HSE06+rVV10 on r²SCAN+rVV10 geometries predicts that one Pt atom on free-standing monolayer 1H-MoS2 with a 21.8° tilt boundary of pentagons and heptagons, with Mo-Mo bonds (where it lands, in a periodic sheet of 120 atoms) (remark: the cell has a second, opposite boundary) has a HOMO energy referenced to vacuum at the atom-bearing face of -5.69 eV and an energy of the lowest unoccupied state referenced to the atom-side vacuum level of -5.12 eV.
ωB97M-V/SMD//B3LYP-D4 gives the second intermediate in the aqueous cleavage of the Si-N bond of SiF-NH at a corner of the cage Si4(NH)6, whose other corners bear H (a cluster model of silicon nitride) by H3PO4 (3 further explicit waters, etchant at 1 mol/L, associative path; at this point: adduct) a Wiberg bond index of the Si–N bond to the leaving group of 0.36, an intrinsic atomic orbital partial charge on the central silicon atom of 1.81 e, an IAO atomic charge on the departing N atom of -0.96 e and a WBI of the newly formed Si–O bond of 0.69.
HSE06 predicts that a-HfO₂/a-InGaZnO₄ interface with a nearby oxygen vacancy (1.4 Å into the amorphous InGaZnO4 from interface 1, at a site bonded to 1 Ga + 2 Zn) (remark: one site in one model; the carrier is trapped on other atoms nearby) has a total spin magnetization in charge state +1 of 1 μB, a d_min(Ga-Zn) across the vacancy, q = +1 of 3.72 Å and a Hirshfeld spin moment of the In atom carrying the most spin, charge state +1 of 0.19 μB.
HSE06 on r²SCAN geometries gives a Ga atom (bonded to 4 O at 1.80 to 1.87 Å) (the higher in coupling of 2 such) in amorphous InGaZnO_x (In/Ga/Zn molar ratio 1/3/2) (defect-free, quenched sample 7) (remark: such values missed their lab check; a learned potential made the glass) a ⁷¹Ga QCC (C_Q) of 17.8 MHz.
r²SCAN-D4//ωB97X-D3(BJ) predicts that the gas-phase EI fragmentation pathway Sb(CF₃)Cl₂ + e⁻ → [SbCl₂]⁺ + CF₃ + 2e⁻ (remark: not checked against measurements) has a reaction threshold energy from thermochemistry at 0 K of 10.43 eV.
optB88-vdW//rev-vdW-DF2 predicts that the formation of Al(CH₃CH(CH₂)CH₃)* and acac* from Al(CH₃CH(CH₂)CH₃)(acac)* on the Al/Ni-terminated (110) facet of NiAl (acac: acetylacetonate) (remark: the same calculation in rev-vdW-DF2 missed its lab check; DFT didn't follow the whole path) has an activation barrier relative to the adsorbed reactant of 1.06 eV.
CCSD(T) with measured sublimation enthalpies and rev-vdW-DF2's formation energy of the solid predicts that the reaction Al(CH3CH(CH2)CH3)3(g) + RuCp2(g) → RuAl(s) + 2 CpH(g) + 3 CH3C(CH2)CH3(g) + 1/2 H2(g) has a 298 K reaction enthalpy of 1.13 eV.
r²SCAN-D4//PBE0-D3(BJ) gives the gas-phase reaction GaBr3(NCMe) → GaBr3 + MeCN (NCMe: acetonitrile) (remark: this method missed its lab check) a BDE at 298 K of 78.5 kJ mol⁻¹.
PBE0-D3(BJ)//ωB97X-D3(BJ) predicts that electron-impact ion-pair formation from gas-phase HfH₃(SH) giving HfH₂(SH)⁺ and H⁻ (remark: not checked against measurements) has a reaction threshold energy from thermochemistry at 0 K of 9.75 eV.
GGA-PBEsol gives gold in Fm-3m (in shear on (110) along [001], other stresses relaxed) (remark: not checked against measurements; in r2SCAN an instability sets in before the peak) an engineering shear strain at peak shear stress of 17.5 %.
HSE06 on r²SCAN geometries gives an O atom (bonded to 3 In and 1 Zn; 2.77 Å from the defect) at an O vacancy holding two H (charge 0; as two H on metals; the missing O was bonded to 3 In and 1 Zn; nearest metals In at 2.1 Å, In at 2.2 Å, Zn at 2.3 Å, In at 3.1 Å and In at 3.2 Å) in amorphous InGaZnO_x (In/Ga/Zn molar ratio 10/1/1) (remark: such values missed their lab check; a learned potential made the glass) a C_Q (e²qQ/h) of ¹⁷O of 3.92 MHz.
RPBE//rev-vdW-DF2 gives CHCCHCHCHC* dissociation into CCHCHCHC* and CH* on Ir(111) an activation barrier relative to the adsorbed reactant of 0.73 eV.
RPBE gives N interstitial solute at the Sigma 3 (112) symmetric tilt grain boundary with [1-10] tilt axis in CsCl-type IrAl (one solute atom per 0.88 nm²) (remark: not checked against measurements) a Rice-Wang ΔW_sep per solute, most favorable free-surface site on either side of the fracture (< 0 embrittling) of -1.14 eV.
r²SCAN predicts that an O atom (bonded to 1 In, 1 Ga and 2 Zn; 2.50 Å from the defect) at interstitial H (charge -1; as H on metal; nearest metals Zn at 1.8 Å, In at 1.8 Å, Zn at 3.0 Å, Ga at 3.0 Å and In at 3.0 Å) in amorphous InGaZnO_x (In/Ga/Zn molar ratio 2/1/2) (remark: not checked against measurements; a learned potential made the glass; usually not the lowest form at this charge; includes a lasting rearrangement of the glass; without the cell's charged background, about 0.2 eV higher per unit of positive charge; with the core hole its sign may differ) has an initial-state O 1s core-level binding energy shift relative to the O average in the defect-free film of 0.14 eV and a ΔEB(O 1s, initial state) with respect to the same site in the defect-free cell of -0.10 eV.
collision-limit rate theory on ωB97M-V//ωB97X-D3(BJ) predicts that the gas-phase ligand-exchange reaction NbCl₅ + AlI₃ → NbCl₄I + AlClI₂ (remark: not checked against measurements; no saddle was found, and the real rate may be far lower) has a log10 rate constant (upper bound, cm3 molecule-1 s-1, 100 °C, high-P limit) of -9.8, a log10 rate constant (upper bound, cm3 molecule-1 s-1, 200 °C, high-P limit) of -9.7, a log10 rate constant (upper bound, cm3 molecule-1 s-1, 300 °C, high-P limit) of -9.7 and a log10 rate constant (upper bound, cm3 molecule-1 s-1, 400 °C, high-P limit) of -9.7.
r²SCAN+rVV10 predicts that perovskite SrHfO3 with 2 interstitial H and 1 Sr vacancy in 8 formula units (lowest arrangement found, stress-free, space group Pm) (remark: not checked against measurements) has a mean bond distance around Sr of 2.681 Å, a minimum Sr bond distance d_min of 2.521 Å, an effective coordination number (ECN) of strontium of 8.3, a maximum deviation of strontium from its ideal crystallographic position of 0.29 Å, a mean bond distance around Hf of 2.076 Å and a minimum Hf bond distance d_min of 2.020 Å.